Simulation summary

When the (001) surface of PdSn4 (space group Ccce) (9.6 Å thick layer) is calculated with PET-OMAD-S (machine-learned potential), the specific surface energy is 0.76 J/m^2.

We ran r2SCAN+rVV10 on the (110) surface of rock-salt PbTe (space group Fm-3m) (4.6 Å thick layer) (remark: doubtful: it includes the strain energy of another functional's geometry) and found that its specific surface energy is 0.34 J/m^2.

We ran r2SCAN meta-GGA on the (100) surface of tetragonal ZrAl3 (8.0 Å thick layer) (remark: doubtful: it includes the strain energy of another functional's geometry) and found that its specific surface energy is 1.82 J/m^2.

When the (11-20) surface of GaAlNAs (space group R3m) (7.1 Å thick layer) is calculated with r2SCAN+D3(BJ) (remark: doubtful: it includes the strain energy of another functional's geometry), the specific surface energy is 0.47 J/m^2.

We ran PET-OMAD-S (machine-learned potential) on the (010) surface of Ca2AgGe (space group Amm2) (5.8 Å thick layer) and found that its specific surface energy is 0.70 J/m^2.

When the (100) surface of AlB2N2P (space group Imm2) (6.7 Å thick layer) is calculated with r2SCAN meta-GGA (remark: doubtful: it includes the strain energy of another functional's geometry), the specific surface energy is 0.57 J/m^2.

We ran DFT (PBE) on the (010) surface of Ti5VC6 (space group C2/m) (9.0 Å thick layer) (remark: doubtful: it includes the strain energy of another functional's geometry) and found that its specific surface energy is 3.67 J/m^2.

We ran DFT (PBEsol) on the (10-10) surface of LiAuSn2 (space group P-3m1) (11.3 Å thick layer) and found that its specific surface energy is 0.71 J/m^2.

When the (10-10) surface of ordered Ta0.5Nb0.5N (space group P-3m1) (10.0 Å thick layer) is calculated with vdW-DF-cx (remark: doubtful: it includes the strain energy of another functional's geometry), the specific surface energy is 2.61 J/m^2.

When the (100) surface of Li3PS4 (space group I-42m) (11.1 Å thick layer) is calculated with PET-MAD-S 1.6 (machine-learned potential), the specific surface energy is 0.53 J/m^2.

We ran DFT (PBE) on the (111) surface of vacancy-ordered double perovskite Cs2ZrI6 (20.0 Å thick layer) (remark: doubtful: it includes the strain energy of another functional's geometry) and found that its specific surface energy is 0.04 J/m^2.

When the (110) surface of chalcopyrite CuGaSe2 (space group I-42d) (7.8 Å film) is calculated with DFT (PBE) (remark: doubtful: it includes the strain energy of another functional's geometry), the specific surface energy is 0.30 J/m^2.

When the (100) surface of RbNaLi2O2 (space group Pmn21) (6.9 Å film) is calculated with DFT (PBEsol), the specific surface energy is 0.52 J/m^2.

When the (100) surface of Li2AuNiO4 (space group I-4m2) (8.6 Å thick layer) is calculated with MACE-MPA-0 (machine-learned potential), the specific surface energy is 0.35 J/m^2.

We ran DFT-LDA on the (11-20) surface of LaHg2 (space group P6/mmm) (12.5 Å thick layer) and found that its specific surface energy is 1.12 J/m^2.

We ran DFT (PBE) on the (010) surface of AgCu2Sn (space group P2_1/m) (4.5 Å thick layer) and found that its specific surface energy is 0.73 J/m^2.